Relaxed structures from a DFT study of As on Ga's site at the P core of the perfect 60° dislocation in GaP (F-43m)

They can include metastable forms and reference structures, such as a clean host or a free molecule. Learned potentials proposed many of the starting structures, and made any amorphous part.

The defect in the dipole's cell (AsGa287P288, charge +1, net moment 1 μB), relaxed in r2SCAN:
576
Lattice="18.2202 -18.9769 -0.8794 21.7806 18.9769 0.4988 0 0 15.4207" pbc="T T T"
P 23.836 -0.405 -0.198
P 22.113 -3.557 0.022
Ga 17.621 -2.758 0.007
Ga 24.333 -2.745 0.024
Ga 22.279 -5.925 0.141
P 15.466 -3.593 0.085
P 19.862 -16.208 0.18
Ga 15.5 -15.423 0.232
Ga 22.149 -15.417 0.177
P 22.3 -13.042 0.218
Ga 24.567 -12.274 0.248
Ga 17.86 -12.247 0.241
P 17.901 -9.883 0.244
P 24.62 -9.878 0.227
Ga 20.115 -9.083 0.209
P 20.059 -6.715 0.155
P 26.875 -6.638 0.209
Ga 15.629 -5.95 0.204
P 29.168 -3.283 0.179
P 15.65 -13.063 0.289
Ga 13.518 -9.128 0.34
Ga 26.871 -9.056 0.276
P 13.463 -6.793 0.334
Ga 29.132 -5.737 0.267
P 10.701 -0.664 0.257
P 11.319 -9.892 0.449
Ga 11.185 -2.943 0.354
Ga 9.086 -6.113 0.541
Ga 31.635 -2.624 0.458
P 9.074 -3.807 0.623
P 38.908 -0.418 0.616
Ga 34.577 0.412 0.634
P 6.875 -6.784 0.669
P 32.279 -0.314 0.661
Ga 4.979 -2.751 0.811
P 35.064 2.75 0.789
Ga 33.108 6.764 0.904
P 5.541 -0.425 1.01
Ga 1.182 0.423 0.986
Ga 7.854 0.372 1.046
Ga 30.893 3.798 0.96
P 30.887 6.101 1.014
P 8.505 2.667 1.145
Ga 28.662 9.875 1.11
P 28.731 3.022 1.161
Ga 26.492 6.815 1.215
P 26.454 9.14 1.218
Ga 10.928 3.363 1.294
P 10.886 5.801 1.251
P 24.334 5.949 1.319
Ga 13.136 6.685 1.314
P 13.134 9.101 1.254
P 19.876 9.085 1.337
Ga 15.394 9.89 1.316
Ga 22.092 9.888 1.307
P 15.453 12.276 1.311
P 22.145 12.25 1.327
Ga 17.725 13.041 1.347
Ga 24.357 13.071 1.283
Ga 24.47 3.595 1.385
P 17.7 5.926 1.384
Ga 19.92 6.72 1.373
P 17.924 15.407 1.398
P 24.533 15.429 1.352
Ga 20.207 16.217 1.4
P 15.635 2.745 1.462
P 22.313 2.756 1.479
Ga 17.853 3.559 1.474
P 13.868 -0.485 1.604
P 20.512 -0.415 1.72
P 27.152 -0.336 1.714
Ga 16.026 0.391 1.651
Ga 22.687 0.409 1.694
Ga 20.943 -2.763 1.923
Ga 29.087 0.848 1.879
P 18.752 -3.565 1.955
P 25.567 -3.504 1.995
Ga 14.345 -2.804 1.995
Ga 27.827 -2.638 2.035
P 16.545 -16.229 2.147
Ga 18.786 -15.402 2.114
Ga 21.187 -12.242 2.145
P 21.237 -9.87 2.139
Ga 23.476 -9.083 2.143
P 16.737 -6.735 2.132
P 23.441 -6.702 2.083
Ga 18.93 -5.928 2.075
Ga 25.678 -5.884 2.111
P 18.949 -13.037 2.161
Ga 14.592 -12.255 2.229
P 14.613 -9.912 2.249
P 27.995 -9.905 2.223
Ga 16.802 -9.093 2.175
P 30.264 -6.606 2.224
Ga 12.364 -6.052 2.277
P 12.257 -3.727 2.252
Ga 10.216 -9.167 2.398
P 10.19 -6.853 2.435
Ga 32.557 -5.878 2.353
P 32.721 -3.496 2.393
Ga 35.068 -2.75 2.451
Ga 5.831 -5.977 2.621
Ga 8.126 -2.971 2.614
P 35.596 -0.418 2.554
Ga 37.872 0.403 2.55
Ga 31.357 0.667 2.625
P 5.923 -3.635 2.714
Ga 34.089 3.625 2.734
P 34.171 5.957 2.805
P 2.216 -0.395 2.911
Ga 4.498 0.415 2.932
P 31.89 2.945 2.853
P 8.766 -0.708 2.973
P 5.009 2.755 2.995
Ga 29.794 6.823 2.967
P 29.767 9.136 3.013
Ga 7.344 3.496 3.058
Ga 27.653 3.769 3.106
P 7.462 5.885 3.071
P 27.594 6.082 3.127
Ga 9.745 6.645 3.154
Ga 23.229 6.734 3.25
P 23.18 9.091 3.228
Ga 12.007 9.941 3.161
Ga 25.371 9.913 3.159
P 25.402 12.255 3.195
P 12.171 2.627 3.261
P 25.573 2.8 3.317
Ga 14.414 3.515 3.344
P 14.304 5.899 3.263
P 21.035 5.923 3.305
Ga 16.547 6.707 3.296
P 16.518 9.085 3.252
Ga 18.76 9.873 3.264
P 18.822 12.242 3.272
Ga 21.061 13.044 3.263
P 21.259 15.408 3.32
Ga 23.5 16.243 3.292
Ga 12.612 0.269 3.422
P 18.999 2.753 3.425
Ga 21.192 3.562 3.392
P 17.164 -0.419 3.63
Ga 19.353 0.4 3.614
Ga 25.984 0.47 3.597
P 23.838 -0.408 3.657
P 15.463 -3.596 3.938
P 22.112 -3.561 3.879
Ga 17.617 -2.761 3.861
Ga 24.332 -2.748 3.88
P 19.851 -16.203 4.038
Ga 22.128 -15.4 4.04
P 20.058 -6.719 4.012
Ga 22.278 -5.929 3.997
P 29.168 -3.284 4.033
Ga 15.501 -15.42 4.089
P 15.647 -13.058 4.148
P 22.293 -13.031 4.077
Ga 24.559 -12.26 4.105
Ga 17.86 -12.248 4.097
P 17.898 -9.883 4.101
P 24.616 -9.87 4.084
Ga 20.115 -9.087 4.066
Ga 26.871 -9.058 4.129
P 26.875 -6.64 4.062
Ga 15.629 -5.953 4.06
Ga 29.132 -5.74 4.121
P 10.646 -0.691 4.139
Ga 13.525 -9.153 4.189
P 13.475 -6.824 4.175
Ga 11.177 -2.959 4.185
P 11.329 -9.925 4.291
Ga 31.634 -2.624 4.312
Ga 9.092 -6.168 4.394
P 6.871 -6.801 4.521
P 9.09 -3.873 4.481
P 38.907 -0.417 4.47
P 32.277 -0.312 4.515
Ga 34.576 0.416 4.489
P 35.063 2.756 4.645
Ga 4.957 -2.759 4.66
Ga 7.811 0.311 4.837
Ga 1.177 0.427 4.844
Ga 30.893 3.79 4.814
Ga 33.113 6.738 4.753
P 5.496 -0.434 4.877
P 30.888 6.09 4.868
P 8.471 2.626 4.988
P 28.731 3.013 5.016
Ga 28.658 9.858 4.963
Ga 10.886 3.328 5.13
P 10.876 5.778 5.106
Ga 26.489 6.807 5.068
P 13.129 9.09 5.108
P 26.449 9.131 5.071
Ga 24.348 13.063 5.137
Ga 24.469 3.59 5.239
P 17.689 5.914 5.237
P 24.331 5.943 5.173
Ga 13.125 6.67 5.166
Ga 19.911 6.712 5.227
P 19.868 9.078 5.192
Ga 15.389 9.883 5.17
Ga 22.085 9.882 5.161
P 22.137 12.245 5.182
P 15.45 12.271 5.166
Ga 17.722 13.038 5.203
P 24.517 15.422 5.207
P 15.61 2.73 5.311
P 22.313 2.752 5.332
Ga 17.837 3.546 5.328
P 17.921 15.405 5.254
Ga 20.204 16.217 5.259
P 13.785 -0.503 5.498
Ga 15.974 0.374 5.518
Ga 22.688 0.405 5.546
P 20.513 -0.42 5.569
P 27.153 -0.34 5.569
Ga 29.087 0.843 5.749
P 18.745 -3.567 5.812
P 25.568 -3.507 5.849
Ga 20.939 -2.767 5.779
P 23.441 -6.706 5.941
Ga 18.927 -5.93 5.932
Ga 14.358 -2.809 5.854
Ga 27.828 -2.641 5.89
P 16.544 -16.229 6.006
Ga 18.786 -15.403 5.979
P 18.949 -13.038 6.02
Ga 21.187 -12.243 6.01
P 21.237 -9.872 5.998
Ga 16.798 -9.094 6.034
Ga 23.477 -9.086 6.005
P 16.732 -6.735 5.992
Ga 25.678 -5.886 5.966
P 12.291 -3.789 6.047
Ga 14.588 -12.249 6.091
P 14.605 -9.904 6.118
P 27.993 -9.907 6.077
P 30.263 -6.607 6.078
Ga 12.377 -6.11 6.115
Ga 10.226 -9.228 6.241
Ga 32.556 -5.878 6.207
P 32.719 -3.496 6.247
P 10.21 -6.929 6.266
Ga 35.066 -2.749 6.305
Ga 8.087 -3.064 6.431
P 35.595 -0.417 6.408
Ga 37.872 0.404 6.406
Ga 5.819 -6.007 6.47
Ga 31.36 0.667 6.484
P 5.884 -3.665 6.561
Ga 34.088 3.629 6.594
P 31.889 2.946 6.711
P 34.167 5.962 6.671
P 8.594 -0.768 6.814
P 2.2 -0.393 6.773
Ga 4.47 0.43 6.795
P 4.996 2.763 6.85
Ga 29.79 6.809 6.821
Ga 7.327 3.5 6.889
P 7.458 5.886 6.921
P 29.764 9.119 6.866
Ga 27.652 3.761 6.961
P 27.591 6.073 6.981
Ga 9.74 6.644 7.002
Ga 12.006 9.94 7.013
Ga 25.364 9.902 7.012
P 25.39 12.242 7.049
P 12.142 2.619 7.134
P 14.296 5.888 7.119
Ga 23.227 6.729 7.103
P 16.516 9.079 7.107
P 23.174 9.085 7.082
Ga 18.759 9.869 7.119
P 18.821 12.239 7.128
Ga 21.061 13.043 7.12
P 25.571 2.795 7.172
Ga 14.414 3.503 7.204
Ga 21.193 3.56 7.243
P 21.034 5.92 7.158
Ga 16.544 6.7 7.151
P 21.258 15.407 7.178
Ga 23.5 16.242 7.154
P 19.001 2.751 7.274
Ga 12.639 0.304 7.394
P 17.174 -0.421 7.47
P 23.838 -0.411 7.51
Ga 19.361 0.399 7.459
Ga 25.983 0.467 7.452
P 22.113 -3.562 7.733
Ga 17.613 -2.763 7.722
Ga 24.333 -2.75 7.734
P 15.453 -3.596 7.804
P 19.858 -16.206 7.901
Ga 15.499 -15.422 7.946
Ga 22.143 -15.413 7.918
P 22.297 -13.04 7.941
P 24.62 -9.883 7.945
Ga 20.114 -9.086 7.922
P 20.058 -6.719 7.867
P 26.875 -6.641 7.917
Ga 15.623 -5.954 7.92
Ga 22.278 -5.929 7.852
P 29.168 -3.285 7.889
P 10.541 -0.904 7.853
P 15.647 -13.06 8.005
Ga 24.566 -12.28 7.972
Ga 17.858 -12.248 7.954
P 17.898 -9.884 7.956
Ga 26.871 -9.059 7.983
Ga 29.132 -5.74 7.975
Ga 11.194 -3.176 7.977
Ga 13.514 -9.132 8.062
P 13.457 -6.794 8.061
P 11.32 -9.909 8.173
Ga 9.095 -6.304 8.216
P 9.096 -4.032 8.236
Ga 31.635 -2.624 8.167
P 38.902 -0.417 8.327
Ga 34.578 0.415 8.345
P 6.856 -6.832 8.37
P 32.28 -0.314 8.373
Ga 4.967 -2.762 8.519
P 35.062 2.755 8.502
Ga 33.11 6.75 8.623
P 5.456 -0.417 8.747
Ga 1.172 0.426 8.713
Ga 7.696 0.386 8.699
Ga 30.893 3.793 8.673
P 30.887 6.094 8.728
P 8.457 2.652 8.836
Ga 28.646 9.833 8.817
P 28.731 3.016 8.874
Ga 26.485 6.797 8.923
P 26.439 9.118 8.925
Ga 10.906 3.367 9.011
P 10.875 5.798 8.963
P 24.327 5.939 9.028
Ga 13.133 6.679 9.023
P 13.131 9.096 8.962
P 19.874 9.083 9.047
Ga 15.392 9.886 9.025
Ga 22.091 9.885 9.017
P 22.142 12.248 9.038
P 15.45 12.274 9.02
Ga 24.354 13.068 8.994
Ga 24.468 3.587 9.094
P 17.699 5.922 9.091
Ga 19.919 6.718 9.081
Ga 17.722 13.039 9.057
P 17.919 15.406 9.108
P 24.523 15.427 9.068
Ga 20.201 16.217 9.115
P 15.633 2.743 9.164
P 22.311 2.751 9.186
Ga 17.856 3.556 9.179
P 13.842 -0.482 9.354
P 20.516 -0.419 9.419
P 27.153 -0.338 9.425
Ga 16.026 0.392 9.357
Ga 22.69 0.405 9.398
Ga 20.942 -2.766 9.632
Ga 29.087 0.845 9.605
P 18.75 -3.568 9.665
P 25.568 -3.506 9.704
Ga 14.336 -2.812 9.714
Ga 27.828 -2.64 9.745
Ga 18.785 -15.403 9.835
P 16.735 -6.737 9.845
P 23.442 -6.704 9.795
Ga 18.929 -5.931 9.786
Ga 25.679 -5.885 9.821
P 9.402 -0.888 9.776
P 16.544 -16.229 9.861
P 18.949 -13.038 9.875
Ga 14.589 -12.251 9.946
Ga 21.186 -12.241 9.865
P 21.237 -9.87 9.852
P 27.996 -9.898 9.933
Ga 16.8 -9.095 9.888
Ga 23.477 -9.084 9.857
P 30.264 -6.603 9.933
P 14.607 -9.907 9.972
Ga 12.352 -6.045 10.006
P 12.228 -3.699 9.984
Ga 10.219 -9.182 10.129
Ga 32.558 -5.876 10.063
P 32.72 -3.495 10.103
Ga 8.24 -3.055 10.144
P 10.186 -6.868 10.17
Ga 35.067 -2.748 10.162
Ga 5.854 -5.951 10.316
P 35.596 -0.417 10.265
Ga 37.872 0.403 10.265
Ga 31.36 0.666 10.34
P 5.986 -3.597 10.397
Ga 34.087 3.627 10.451
P 34.168 5.96 10.53
P 2.202 -0.397 10.631
P 31.889 2.946 10.568
Ga 4.495 0.389 10.733
P 5.019 2.737 10.728
Ga 29.793 6.821 10.681
P 29.766 9.134 10.727
Ga 7.355 3.468 10.777
Ga 27.653 3.768 10.818
P 7.474 5.866 10.797
P 27.593 6.081 10.838
Ga 9.749 6.658 10.867
P 23.187 9.097 10.937
Ga 12.01 9.946 10.869
Ga 25.38 9.921 10.866
P 25.421 12.268 10.9
P 12.213 2.688 10.985
P 25.572 2.799 11.028
P 14.32 5.923 10.974
P 21.04 5.928 11.014
Ga 16.564 6.721 11.006
Ga 23.235 6.739 10.959
P 16.525 9.096 10.962
Ga 18.767 9.878 10.974
P 18.825 12.246 10.983
Ga 21.063 13.046 10.975
P 21.256 15.408 11.032
Ga 23.496 16.244 11.013
P 19.007 2.758 11.131
Ga 14.462 3.549 11.056
Ga 21.199 3.567 11.099
Ga 12.74 0.375 11.227
P 17.191 -0.414 11.323
Ga 19.374 0.405 11.311
Ga 25.983 0.469 11.308
P 23.838 -0.408 11.365
P 15.459 -3.596 11.649
P 22.114 -3.56 11.587
Ga 17.618 -2.76 11.57
Ga 24.334 -2.748 11.59
P 10.631 -0.623 11.573
P 20.059 -6.717 11.721
Ga 22.279 -5.927 11.706
P 29.168 -3.283 11.744
P 19.86 -16.206 11.753
Ga 15.499 -15.422 11.801
Ga 22.144 -15.405 11.765
P 22.297 -13.034 11.792
Ga 24.563 -12.267 11.823
Ga 17.859 -12.248 11.808
P 17.9 -9.884 11.811
P 24.62 -9.874 11.796
Ga 20.115 -9.085 11.777
Ga 26.872 -9.055 11.841
P 26.876 -6.637 11.773
Ga 15.628 -5.954 11.772
Ga 29.132 -5.737 11.832
P 15.648 -13.06 11.859
Ga 13.518 -9.132 11.91
P 13.462 -6.796 11.908
P 11.323 -9.905 12.033
Ga 11.164 -2.943 11.959
Ga 31.635 -2.624 12.023
Ga 9.081 -6.1 12.104
P 6.873 -6.771 12.23
P 9.052 -3.77 12.172
P 38.905 -0.417 12.185
P 32.28 -0.314 12.228
Ga 34.578 0.414 12.201
Ga 4.958 -2.739 12.358
As 8.464 0.327 12.449
P 35.063 2.753 12.358
Ga 30.892 3.795 12.529
Ga 33.11 6.753 12.479
P 5.581 -0.497 12.576
Ga 1.177 0.422 12.567
P 30.887 6.097 12.584
P 8.65 2.71 12.73
P 28.73 3.019 12.73
Ga 28.664 9.882 12.672
P 10.914 5.851 12.821
Ga 26.494 6.819 12.778
P 13.144 9.119 12.819
P 26.457 9.146 12.781
Ga 24.354 13.059 12.843
Ga 11.019 3.446 12.885
Ga 24.472 3.597 12.949
P 17.704 5.93 12.948
P 24.336 5.951 12.884
Ga 13.161 6.713 12.882
Ga 19.923 6.722 12.937
P 19.876 9.085 12.902
Ga 15.402 9.9 12.882
Ga 22.092 9.885 12.872
P 22.143 12.245 12.891
P 15.456 12.283 12.877
Ga 17.727 13.045 12.914
P 24.53 15.406 12.907
P 15.644 2.756 13.024
P 22.316 2.758 13.042
Ga 17.863 3.565 13.038
P 17.923 15.409 12.965
Ga 20.206 16.219 12.972
P 13.89 -0.469 13.184
Ga 16.053 0.405 13.216
P 20.519 -0.414 13.277
P 27.152 -0.336 13.281
Ga 22.693 0.41 13.255
P 18.749 -3.564 13.518
Ga 20.943 -2.762 13.486
Ga 29.086 0.846 13.452
Ga 18.93 -5.927 13.64
P 25.568 -3.504 13.56
Ga 14.358 -2.802 13.562
Ga 27.828 -2.638 13.6
P 16.545 -16.231 13.714
Ga 18.786 -15.403 13.685
P 18.95 -13.037 13.728
Ga 21.187 -12.239 13.717
P 21.238 -9.869 13.707
Ga 16.802 -9.093 13.742
Ga 23.477 -9.082 13.712
P 16.737 -6.735 13.699
P 23.442 -6.702 13.65
Ga 25.679 -5.884 13.677
Ga 14.589 -12.249 13.799
P 14.609 -9.904 13.823
P 27.996 -9.895 13.79
P 30.265 -6.601 13.79
Ga 12.364 -6.041 13.843
P 12.264 -3.706 13.835
Ga 32.558 -5.875 13.919
Ga 10.213 -9.146 13.967
P 10.184 -6.825 14.005
P 32.72 -3.494 13.959
Ga 35.067 -2.749 14.017
P 35.596 -0.418 14.12
Ga 37.871 0.402 14.119
Ga 5.835 -5.968 14.189
Ga 8.098 -2.926 14.156
Ga 31.357 0.666 14.193
P 5.91 -3.627 14.267
Ga 34.087 3.627 14.305
P 31.889 2.946 14.422
P 34.169 5.961 14.383
P 2.224 -0.399 14.481
Ga 4.533 0.371 14.46
P 5.032 2.729 14.55
Ga 29.794 6.833 14.533
P 8.819 -0.65 14.56
Ga 7.362 3.476 14.641
P 7.476 5.873 14.625
P 29.767 9.148 14.579
Ga 27.653 3.775 14.672
P 27.595 6.089 14.692
Ga 9.753 6.661 14.725
Ga 12.011 9.949 14.728
Ga 25.375 9.918 14.725
P 12.212 2.659 14.844
P 14.319 5.917 14.832
Ga 23.234 6.739 14.815
P 16.526 9.095 14.818
P 23.185 9.095 14.793
Ga 18.767 9.879 14.83
P 18.828 12.247 14.838
P 25.407 12.259 14.76
Ga 21.068 13.047 14.828
P 25.573 2.804 14.884
Ga 14.451 3.536 14.92
P 21.04 5.928 14.87
Ga 16.561 6.719 14.864
P 21.27 15.409 14.885
Ga 23.516 16.243 14.853
Ga 12.68 0.307 15.014
P 19.008 2.759 14.99
Ga 21.199 3.568 14.957
P 17.195 -0.412 15.186
Ga 19.376 0.406 15.173
Ga 25.982 0.472 15.163
